First-principles data

| Compound | Case | Theory | Remark | log10(k∞,max/s⁻¹) at 200 °C | log10(k∞,max/s⁻¹) at 300 °C | log10(k∞,max/s⁻¹) at 400 °C |
|---|---|---|---|---|---|---|
| gas-phase reaction CuCl → Cu + Cl | - | a collision-limit estimate on ωB97M-V//PBE0-D3(BJ) | not checked against measurements | -26.5 | -19.3 | -14.2 |
| gas-phase reaction VO(OtBu)3 → VO(OtBu)2 + OtBu | - | a collision-limit estimate on CCSD(T)//PBE0-D3(BJ) | not checked against measurements | -20.6 | -13.1 | -7.8 |
| the gas-phase reaction SeMe(OtBu) → SeMe + OtBu | - | a collision-limit estimate on r²SCAN-D4//PBE0-D3(BJ) | not checked against measurements | -4.4 | -0.4 | 2.4 |
| the gas-phase reaction BMe2(SMe) → BMe2 + SMe | - | a collision-limit estimate on ωB97M-V//PBE0-D3(BJ) | not checked against measurements | -30.3 | -21.7 | -15.6 |
| gas-phase reaction BiF3 → BiF2 + F | - | a collision-limit estimate on ωB97M(2)//PBE0-D3(BJ) | not checked against measurements | -30.2 | -22.0 | -16.2 |
| gas-phase reaction AlEt2Cl → AlEt2 + Cl | - | a collision-limit estimate on CCSD(T)//PBE0-D3(BJ) | not checked against measurements | -39.4 | -29.6 | -22.7 |
| gas-phase reaction LaCl2(NEt2) → LaCl2 + NEt2 | - | a collision-limit estimate on CCSD(T)//PBE0-D3(BJ) | not checked against measurements | -21.9 | -14.8 | -9.8 |
| gas-phase reaction GaCl(NMe2)2 → Ga(NMe2)2 + Cl | - | a collision-limit estimate on ωB97M-V//PBE0-D3(BJ) | not checked against measurements | -32.0 | -23.4 | -17.4 |
| gas-phase reaction Co(iPr-amd)2 → Co(iPr-amd) + iPr-amd | iPr-amd: N,N'-diisopropylacetamidinato | a collision-limit estimate on r²SCAN-D4//PBE0-D3(BJ) | not checked against measurements | -23.2 | -15.5 | -10.0 |
| the gas-phase reaction RhCp(CO)(PF3) → RhCp(CO) + PF3 | - | a collision-limit estimate on ωB97M(2)//PBE0-D3(BJ) | not checked against measurements; a ground state's spin is unsure | -8.1 | -3.4 | 0.0 |
| gas-phase reaction CrBr2 → CrBr + Br | - | a collision-limit estimate on ωB97M(2)//PBE0-D3(BJ) | not checked against measurements | -19.7 | -13.5 | -9.2 |
| gas-phase reaction Ta(NtBu)(OiPr)3 → Ta(NtBu)(OiPr)2 + OiPr | - | a collision-limit estimate on ωB97M-V//PBE0-D3(BJ) | not checked against measurements | -31.5 | -22.2 | -15.7 |